DFT results

a-SiO₂ with a surface OH coverage of 4.1 per nm², reaction O-H* + Ru(tmm)(CO)3 → O-Ru(CO)3(tmm·H)* (Ru(tmm)(CO)3 = tricarbonyl(trimethylenemethane)ruthenium) at a full inhibitor layer of CF3COOH (bound by CF3COOH + OH* → C2O2F3* + H2O; 3.4 per nm²), less one molecule per cell,, 1.45 nm² cell by rev-vdW-DF2//r2SCAN+rVV10 (remark: not checked against measurements; from a constrained structure, not a true saddle; one patch of a glass that a learned potential made; the slab has a lower form) => E_TS relative to the separated reactants 0.82 eV, ΔE‡ (from the adsorbed state) 1.35 eV, transition-state energy difference between the inhibited and uninhibited surfaces (inhibited − uninhibited, each at its best site) 0.58 eV
clean Cu(111) surface, reaction HfCp(NMe2)3 → Hf(C5H5)(NMe2)2* + NMe2* (HfCp(NMe2)3 = (cyclopentadienyl)tris(dimethylamido)hafnium) at a full inhibitor layer of pivalic acid (bound by tBuCOOH → C5H9O2* + ½ H2; 3.4 per nm²), 1.48 nm² cell, gas at 10 Pa by transition-state theory on optB88-vdW//r2SCAN+rVV10 (remark: not checked against measurements; a structure isn't fully relaxed; from a constrained structure, not a true saddle; the final products' energy is unknown; the inhibitors move aside, over an unknown barrier; with estimated vibrations) => log10(net TOF / s⁻¹) at 150 °C, without competing reactions -40.1, log10(net TOF / s⁻¹) at 250 °C, without competing reactions -33.5, log10(net TOF / s⁻¹) at 350 °C, without competing reactions -29.0
CuAl2 (I4/mcm), free-standing 0.99 nm thick (110) film, 9 atomic layers, both faces Al-terminated and cut 1.35 Å above the next Al layer, with 4.9 H atoms/nm² adsorbed in an ordered layer on the top face, 300 K, current along [001] by r2SCAN (remark: not checked against measurements) => ballistic conductance per unit width 8.76 G₀/nm, specific ballistic conductance G_b/A 0.687 ×10¹⁵ S/m², ballistic conductance per unit area relative to bulk 0.616, relative conductivity σ/σ_bulk (constant-τ approximation, same τ for both) 0.401, fraction of the adsorbate-free film's ballistic conductance along the same lattice direction 0.753
amorphous phase of In-Ga-Zn-O with 3:1:1 cation stoichiometry, Ga atom (neighbours O at 1.85, 1.87 and 1.88 Å; nearest metal In at 3.25 Å; 1.88 Å from the defect) with the most spin in its sphere at an O vacancy (charge +1; the missing O was bonded to 2 In and 1 Ga; nearest metals Ga at 1.9 Å, In at 2.2 Å, In at 2.6 Å, In at 3.5 Å and In at 3.7 Å) by LAK on r2SCAN geometries (remark: a learned potential made the glass; it may ionize in a larger cell; this form is never the stable one in HSE06) => s contribution to the local spin moment in the PAW sphere 0.124 electrons, p spin population ρ_p inside the atom's PAW sphere 0.081 electrons, d-orbital spin population in the atom's PAW sphere 0.002 electrons
amorphous Si3N4 with 4.3 NH2 and 4.3 NH per nm², surface Si atom (bonded to 5 N; 3.0 Å below the adsorbate-free surface's top heavy atom) beside reacted benzaldehyde (inserted into a surface Si-N bond), coverage 0.86 per nm² by r2SCAN+rVV10 (remark: one small patch, and a learned potential made the glass; the surface is metastable, as it has a lower form; other products may be lower) => distance from Si to its nearest bonded N neighbour 1.75 Å, d_max(Si–N) 2.13 Å
zinc-blende InP (F-43m), Mn on In's site, charge -1, 5 unpaired electrons by r2SCAN => Mn-P bond length (4 nearest P atoms) 2.46 Å, spring constant along the Mn–P axis for each of the 4 nearest P atoms 4.3 eV/Å²
Ru (elemental ruthenium) (P6₃/mmc), Ta_Ru defect by r2SCAN => relaxation volume in a 216-site supercell 4.3 Å3, distance from the point-defect atom to the closest ruthenium atom 2.68 Å, Bader charge of the Ta defect atom 1.40 e
Ruddlesden-Popper Ca3Ti2O7, (001) film at +2% biaxial strain, space group Cmc21, the ideal Ruddlesden-Popper cell's axes a ≤ b, single domain at 0 K and fixed strain by r2SCAN+rVV10 with PBEsol's Born charges and ε∞ (remark: this method missed its lab check; the cell is polar, so this may be a frozen ferroelectric's response) => large-signal out-of-plane permittivity over ±1 MV/cm 22.7, P(1 MV/cm) − P(0) along the film normal 1.92 μC/cm2, volumetric energy storage density (ESD) at 1 MV/cm applied across the film thickness 0.96 J/cm³
a-InGaZnO₄ at a low density of 5.24 g/cm³, Zn atom (bonded to 4 O; 3.59 Å from the defect) at interstitial H (charge -1; as a hydroxyl; nearest metals Ga at 2.5 Å, In at 2.6 Å, In at 2.8 Å, In at 2.8 Å and In at 3.1 Å) by r2SCAN (remark: such values missed their lab check; a learned potential made the glass; metals trap two of the electrons, and in HSE06 such forms are almost never as stable as charge +1) => ⁶⁷Zn quadrupolar coupling constant C_Q -22.6 MHz, EFG tensor asymmetry 0.69
non-crystalline Al₂O₃ with 7.2 F atoms per square nanometre, reaction Al* + pyridine(g) → Al(py)* (py = pyridine) at a top Al atom (originally bonded to 2 O and 2 F), 1.11 nm² cell by RPBE//r2SCAN+rVV10 (remark: not checked against measurements; one patch of a glass that a learned potential made; the surface is metastable, as it has a lower form) => reaction energy ΔE for taking up the ligand -0.96 eV
pre-reaction complex for the gas-phase abstraction reaction Zn(C₂H₅)₂ + OH → Zn(C₂H₄)(C₂H₅) + H₂O, doublet by ωB97X-D3(BJ) => carbon–hydrogen distance for the bond that the reaction cleaves 1.10 Å, MBO(C–H) for the bond broken during the reaction 0.96, distance between the O and H atoms that become bonded in the reaction 2.78 Å, O-H Mayer bond order (bond formed by the reaction) 0.00
dissociation step SiClCH₃(a) → CH₃(a) + SiCl(a) on the Si-terminated C49-TiSi₂(021) slab (bulk cell with a < c < b) by rev-vdW-DF2 => r(C···Si) of the scissile bond in the transition structure 2.20 Å, abs(ν_imag) at the TS, rigid slab 246 cm⁻¹, net charge on the adsorbate at the saddle point (Bader partitioning) -0.48 e, zero-point energy contribution to the forward activation barrier -0.04 eV
diamond cubic Si (Fd-3m), Nb on Si's site, charge +1, Nb relaxed off the site, no free-carrier scattering, 1e20 defects/cm³ by r2SCAN + T-matrix and Boltzmann transport (remark: this method missed its lab check on dopants that give free carriers) => phonon thermal conductivity at 300 K with the defect's mass mismatch but unchanged force constants 88.8 W m-1 K-1, lattice thermal conductivity κ_L at 300 K including only the force-constant perturbation of the defect 83.2 W m-1 K-1
gas-phase reaction AlH3(NEtMe2) + HF → AlH2F(NEtMe2) + H2 by transition-state theory on ωB97M-V//PBE0-D3(BJ) (remark: not checked against measurements; the reactants first form a complex; the barrier from the reactants' complex may be much higher) => log10 of the reaction frequency per molecule (s⁻¹) in 100 Pa of co-reactant at 200 °C 2.4, log10 of the reaction frequency per molecule (s⁻¹) in 100 Pa of co-reactant at 300 °C 2.3, log10 of the reaction frequency per molecule (s⁻¹) in 100 Pa of co-reactant at 400 °C 2.3
gas-phase dissociative electron attachment e⁻ + GaMe2(PH3) → GaMe(PH3)⁻ + CH3 by ωB97M-V//ωB97X-D3(BJ) (remark: not checked against measurements; a structure keeps a stray imaginary mode) => 0 K thermochemical threshold energy 1.63 eV
halite-type Al₀.₈₃Sc₀.₁₇N with lanthanum replacing 8.33% of the host cations, stress-free, one quasi-random Al36Sc8La4N48 cell by HSE06 on r2SCAN+rVV10 geometries (remark: not checked against measurements) => valence band offset relative to the wurtzite phase (anion-aligned) 0.58 eV, conduction band edge position relative to the wurtzite conduction band edge, aligned at the anions -0.63 eV
fcc Cu(001) capped by fcc Rh(001), listed from the bottom up, matched at 10:9 surface cells, strained by up to 0.4%, each crystal's close-packed rows turned from the last one's by 18° by RPBE (remark: the same calculation in r2SCAN missed its lab check; an idealized interface) => work of adhesion between lower copper and upper rhodium 2.52 J/m²
ML HfSe₂/ML Ga₂Se₃ vdW heterostructure (Ga₂Se₃ in the polar α-In₂Se₃ phase), 1×1 on 1×1 cells, the polar layer strained to fit, the polar layer's dipole towards HfSe2, which lies on its fourfold side by optB86b-vdW (remark: not checked against measurements; rough, as the gap is nearly or fully closed) => interlayer adhesion energy 21.54 meV/Å², van der Waals gap (distance between facing atomic planes) 3.080 Å
Pt in place of one Si atom 4.6 Å below the Si-terminated NiSi2(111) surface by r2SCAN+rVV10 on rescaled rev-vdW-DF2 geometries (remark: the same calculation in rev-vdW-DF2 missed its lab check on pure metals) => Pt-for-Si substitution energy vs. solid platinum and silicon -0.55 eV
a free-standing (110) film of 4 cation layers cut from rutile (P42/mnm) SnO2, 2×1 cell, with 2 × (O replaced by NH) on each face per 43 Å² cell by r2SCAN+rVV10 (remark: not checked against measurements; sensitive to the arrangement of H) => vacuum-level difference ΔE_vac between the two sides (absolute value) 0.00 eV, ionization energy shift with respect to the bare film (referenced to the bulk band edge, average of both faces) -1.67 eV
isolated neutral Ar–Y atom pair, lowest electronic state found, relative to the separate atoms by scalar-relativistic LDA (remark: not checked against measurements) => pair potential V(r) at r = 1.2 Å 62.60 eV, pair potential V(r) at r = 1.3 Å 43.06 eV, pair potential V(r) at r = 1.4 Å 29.81 eV, pair potential V(r) at r = 1.5 Å 20.66 eV, pair potential V(r) at r = 1.6 Å 14.25 eV, pair potential V(r) at r = 1.8 Å 6.613 eV
reaction cyclo[CCHCHCHCH]* → CHCHCHCHC* on Si-terminated TiSi(210) (axes b < c < a) by rev-vdW-DF2 (remark: not checked against measurements) => reaction energy for separately adsorbed reactants and products 0.34 eV
thermal ALD of RhAl on Al/Rh-terminated RhAl(110) from RhCp(CO)2, then Al(N(CH3)2)3, then H2, doses: 10 Pa for 2 s then 100 Pa for 10 s then 100 Pa for 10 s, with 5 s purges by a mean-field microkinetic model on RPBE//rev-vdW-DF2 (worse than guessing on published processes) (remark: this model missed its lab check; the model has no sink for the precursor's carbon, so any that stays limits growth; self-limited growth, with solid C favoured) => net Al growth per cycle at 300 °C 1.1 atoms/nm², net Rh growth per cycle at 300 °C 1.3 atoms/nm²
gas-phase silylation Pt(MeCp)(CH3)3 + Si2H6 → Pt(MeCp)(SiH3)(CH3)2 + SiH3CH3 by transition-state theory with Eckart tunneling on r2SCAN-D4//ωB97X-D3(BJ) (remark: not checked against measurements; part of the path wasn't followed, so the barrier may be higher; a far lower saddle may exist) => log₁₀ of the rate coefficient in cm³ molecule⁻¹ s⁻¹ at 100 °C in the high-pressure limit -37.1, log₁₀ of the rate coefficient in cm³ molecule⁻¹ s⁻¹ at 200 °C in the high-pressure limit -32.7, log₁₀ of the rate coefficient in cm³ molecule⁻¹ s⁻¹ at 300 °C in the high-pressure limit -29.8, log₁₀ of the rate coefficient in cm³ molecule⁻¹ s⁻¹ at 400 °C in the high-pressure limit -27.8